InGa₃N₄ (Cmc2₁)
functional: an optimally tuned hybrid (PBE-based, with a spin-orbit correction)
computed excess of the least direct gap over the band gap, by the optimally tuned hybrid: 0.00 eV

Ca₅Hg₆O₁₁ (Cmcm)
functional: r2SCAN0
remark: without LO-TO splitting
highest zone-center phonon: 777 cm-1